First-principles data

reaction SiH2I2* → SiHI2* + H* on Ru/Si-terminated CsCl-type RuSi(110) with 2.1 trimethylenemethane (tmm) per nm² preadsorbed, 0.97 nm² cell, tmm: trimethylenemethane; harmonic transition-state theory on optB88-vdW//rev-vdW-DF2 (remark: the same calculation in rev-vdW-DF2 missed its lab check on clean surfaces' barriers; the surface itself rearranges; the layer rearranges into a higher form than its reference, and a lower one may exist; it may split as it lands; the barrier may be too low, as DFT didn't follow the whole path); log10(kf/s⁻¹) at 200 °C: 12.2; log10(kf/s⁻¹) at 300 °C: 12.3; log10(kf/s⁻¹) at 400 °C: 12.4
the reaction Ti(N(CH3)2)2Cl2* → Ti(N(CH3)2)2Cl* + Cl* on Al-terminated γ-TiAl(110) precovered with 6.6 H per nm², 1.37 nm² cell; harmonic transition-state theory on r2SCAN+rVV10//rev-vdW-DF2 (remark: the same calculation in rev-vdW-DF2 missed its lab check on clean surfaces' barriers; the energy of spin polarization is rev-vdW-DF2's; the layer rearranges into a lower form than its reference; counts from the reactant's rearranged layer; the slab's lower magnetic state isn't used; may be too fast, as any rise to the separated fragments isn't counted); log10(kf/s⁻¹) at 200 °C: 6.5; log10(kf/s⁻¹) at 300 °C: 7.7; log10(kf/s⁻¹) at 400 °C: 8.6
reaction Sc(cyclo[C(CH2)CHCHCHCH])(MeCp)* → Sc(MeCp)* + cyclo[C(CH2)CHCHCHCH]* on Sc/Si-terminated ScSi(010) (axes c < a < b); harmonic transition-state theory on RPBE//rev-vdW-DF2 (remark: DFT didn't follow the whole path); log10(kf/s⁻¹) at 200 °C: -0.7; log10(kf/s⁻¹) at 300 °C: 1.8; log10(kf/s⁻¹) at 400 °C: 3.6; common logarithm of the rate constant of the back reaction in s⁻¹ per site, at 300 °C and unit coverages: 4.7
WF6* dissociation to WF5* + F* over Si-precovered, Si-terminated tetragonal WSi2(112) (14.5 adatoms/nm²), surface cell area 1.24 nm²; harmonic transition-state theory on optB88-vdW//rev-vdW-DF2 (remark: the same calculation in rev-vdW-DF2 missed its lab check on clean surfaces' barriers; an adsorbed state may be short-lived; the search may have missed a lower arrangement of the layer; the saddle is mainly another motion than the bond's breaking; may be too fast, as any rise to the separated fragments isn't counted); log10(kf/s⁻¹) at 200 °C: 10.9; log10(kf/s⁻¹) at 300 °C: 11.1; log10(kf/s⁻¹) at 400 °C: 11.2
reaction Al(N(CH3)2)(acac)* → Al(N(CH3)2)* + acac* on Al-terminated NiAl(100), acac: acetylacetonate; harmonic transition-state theory on optB88-vdW//rev-vdW-DF2 (remark: the same calculation in rev-vdW-DF2 missed its lab check on barriers); log10(kf/s⁻¹) at 200 °C: 2.2; log10(kf/s⁻¹) at 300 °C: 4.2; log10(kf/s⁻¹) at 400 °C: 5.7; common logarithm of the rate constant of the back reaction in s⁻¹ per site, at 300 °C and unit coverages: 6.1
reaction Ti(N(CH3)2)2Cl2* → Ti(CH3NCH2)(N(CH3)2)Cl2* + H* on Si-terminated C54-TiSi2(111) precovered with 7.3 CH3 per nm², surface cell area 1.36 nm²; harmonic transition-state theory on optB88-vdW//rev-vdW-DF2 (remark: the same calculation in rev-vdW-DF2 missed its lab check on clean surfaces' barriers; the surface itself rearranges; the layer rearranges into a lower form than its reference; an adsorbed state may be short-lived; the layer has a lower arrangement that the search missed; counts from the reactant's rearranged layer; may include a further rebuilding of the surface; may be too fast, as any rise to the separated fragments isn't counted); log10(kf/s⁻¹) at 200 °C: -1.8; log10(kf/s⁻¹) at 300 °C: 0.6; log10(kf/s⁻¹) at 400 °C: 2.4
surface reaction SiH2Cl2(a) → SiHCl2(a) + H(a) on the Si termination of NbSi2(10-12) in the presence of 13.7 preadsorbed Si atoms per nm², surface cell area 1.53 nm²; harmonic transition-state theory on optB88-vdW//rev-vdW-DF2 (remark: the same calculation in rev-vdW-DF2 missed its lab check on clean surfaces' barriers; the layer has a lower arrangement that the search missed; the surface itself rearranges); log10(kf/s⁻¹) at 200 °C: 5.4; log10(kf/s⁻¹) at 300 °C: 6.5; log10(kf/s⁻¹) at 400 °C: 7.3; reactive sticking coefficient at 300 °C (log10): -4.7
acetylacetonate release Zn(C2H5)(acac)* → Zn(C2H5)* + acac* on platinum (111), acac: acetylacetonate; harmonic transition-state theory on rev-vdW-DF2 (remark: this method missed its lab check on barriers; a bond is so stretched that an adsorbate may be little more than its pieces; a pose with a barely broken bond is lower); log10(kf/s⁻¹) at 200 °C: 7.7; log10(kf/s⁻¹) at 300 °C: 9.0; log10(kf/s⁻¹) at 400 °C: 9.8